Simulation summary

We ran DFT-PBEsol on AuNi$_{3}$Se (Pm$\bar{3}$m, #221) and found that its average volume per atom is 15 Å3/atom.

We ran SevenNet-l3i5 (machine-learned potential) on Sn$_{3}$Pd$_{2}$ (P6$_{3}$/mmc, #194) ((10$\bar{1}$0)-plane biaxial strain: -4.5%, cell clamped out of plane) and found that its strain energy E$_{s}$ is 55.70 meV atom⁻¹ and its mean in-plane stress (negative in compression) is -10.20 GPa.

We ran DFT-HSE06 on HfPbS$_{3}$ (R$\bar{3}$, #148) (in the unit cell of BaHfS$_{3}$) and found that its calculated energy band gap is 2.0 eV.

We ran rMS-RPBEl on metallic silver (Ag) (Pm$\bar{3}$n, #223) and found that its electronic density of states near the Fermi level (within about 0.2 eV) is 0.280 states/eV per atom.

When neptunia (NpO$_{2}$) (Fm$\bar{3}$m, #225) is calculated with DFT-PBEsol, the Poisson's ratio (Voigt–Reuss–Hill average) is 0.316, the longitudinal sound speed in the polycrystalline material is 5.389 km/s, the transverse sound velocity v$_{t}$ of the polycrystalline aggregate is 2.793 km/s and the θ$_{D}$^el is 400.5 K.

We ran PET-MAD-S 1.6 (machine-learned potential) on ordered Hg$_{0.75}$Zn$_{0.25}$Se (Amm2, #38) and found that its lowest zone-centre optic mode frequency (negative when imaginary) is 15.90 cm^-1.

When CdPd$_{3}$ (Pm$\bar{3}$m, #221) is calculated with DFT-PBEsol, the bulk modulus K is 169 GPa.

When ZrTaW2C4 (C2/m) (at 4.5 GPa) is calculated with optB88-vdW, the average volume per atom is 11 Å3/atom.

We ran DFT-r2SCAN on plumbic oxide (PbO$_{2}$) (Fm$\bar{3}$m, #225) (at a pressure of 1.5 GPa) and found that its electronic density of states near the Fermi level (within about 0.2 eV) is 0.246 states/eV per atom and its avg. Fermi velocity v$_{F}$ is 2.137 10⁵ m/s.

We ran DFT (LDA) on OsMoKO$_{6}$ (P312, #149) and found that its electronic density of states near the Fermi level (within about 0.2 eV) is 0.617 states/eV per atom, its spin polarization near E$_{F}$ is 10.80 % and its max. atomic spin moment m$_{s}$ is 0.721 μ_B.

When AuAgBr$_{4}$ (C2/m, #12) is calculated with r2SCAN+D3(BJ), the unit-cell edge length a is 7.780 angstrom, the cell parameter along the c axis is 7.722 angstrom, the crystallographic density D$_{x}$ is 5.755 g/cm^3, the average nearest-neighbor distance is 2.506 angstrom and the lattice angle β of the conventional cell is 119.8 °.

When SnMoZrSe$_{6}$ (P3m1, #156) is calculated with rev-vdW-DF2, the ΔE$_{f}$ is -0.6 eV atom⁻¹.